DFT results

gas-phase reaction MoH2Cp2 + SiF(OH)(OSiH3)2 → MoH(OSiF(OSiH3)2)Cp2 + H2, second reactant: a molecular model of a silanol beside a fluoride; surface modeled: silica / ωB97X-D3(BJ) / newly formed Mo–O bond distance in product 1: 2.08 Å / MBO(Mo–O) for the new bond in the first product: 0.58 / net atomic charge of Mo in the first product by Hirshfeld partitioning: 0.51 e / length of the new H-H bond in the second product: 0.76 Å / Mayer BO (new H-H bond, product 2): 1.00
gas-phase reaction MoOF4 + Si(OSiH3)3 → MoF4 + Si(O)(OSiH3)3, second reactant: a molecular model of an E′ centre, which is a threefold Si with an unpaired electron; surface modeled: silica / ωB97X-D3(BJ) / internuclear separation of the reacting Mo–O bond in the first reactant: 1.63 Å / Mo-O Mayer BO (reacting bond, reactant 1): 2.07 / atomic charge of Mo in the first reactant from Hirshfeld population analysis: 1.13 e
Ru [P63/mmc], Mo-O pair (Mo on Ru's site and interstitial O), supercell, N_sites = 96 / r²SCAN / distance between the molybdenum and oxygen atoms in the most energetically favorable arrangement found: 1.92 Å
protonolysis reaction MoO(OH)3Cl(g) + H2O(g) → MoO(OH)4(g) + HCl(g) / ωB97X-D3(BJ) / newly formed Mo–O bond distance in product 1: 1.87 Å / MBO(Mo–O) for the new bond in the first product: 1.03 / net atomic charge of Mo in the first product by Hirshfeld partitioning: 1.03 e / H-Cl distance (new bond, second product): 1.28 Å / Mayer bond order (MBO) of the newly formed H–Cl bond in the second product: 0.99
reactant complex of the gas-phase reaction MoO2(acac)2 + cyclo[NHSiH2NHSiH2] → MoO2(NHSiH2NHSiH2OC(CH3)(CHC(O)(CH3)))(acac), singlet; second reactant: a molecular model of a silazane ring of two Si; surface modeled: silicon nitride; acac: acetylacetonate / ωB97X-D3(BJ) / Mo-O internuclear distance for the bond broken in going from reactants to products: 2.00 Å / Mayer bond order of the Mo–O bond broken in the reaction: 0.94 / Si-N internuclear distance for the bond broken in going from reactants to products: 1.72 Å / Mayer bond order of the Si–N bond broken in the reaction: 1.10 / Mo-N bond distance (bond that forms during the reaction): 3.93 Å / Mayer bond order for the molybdenum–nitrogen bond established in the course of the reaction: 0.00
the transition state in the aqueous cleavage of the Mo-O bond of MoO2(OH)-OMoO2OH (a cluster model of MoO3) by acid hydrolysis with H3O⁺, 2 further explicit waters, etchant at 1 mol/L, hydrolysis; at this point: Mo-O breaks and H transfer / B3LYP-D4/C-PCM / Mo(central)–O(leaving) bond length: 2.228 Å / abs(ν_imag): 604 cm^-1